Calculated properties

Compound & System & Theory & Remark & Result \\
\hline
a-InGaO (In:Ga = 1:2) & Ga atom (bonded to 4 O; 2.60 Å from the defect) at an O vacancy (charge +2; the missing O was bonded to 1 In and 2 Ga; nearest metals Ga at 1.8 Å, In at 2.1 Å, Ga at 2.6 Å, Ga at 3.2 Å and In at 3.3 Å) & HSE06 on r2SCAN geometries & such values missed their lab check; a learned potential made the glass; includes a lasting rearrangement of the glass & quadrupole coupling C_Q of ⁷¹Ga 34.2 MHz \\
gallium nitride (GaN) & P_N–V_Ga pair, net spin 1 μB at charge -2 and 0 μB at charge -3 & HISS & the same atoms are lower as another defect; this method missed its lab check & transition level above valence band (-2/-3) 3.18 eV; transition level below conduction band (-2/-3) 0.88 eV \\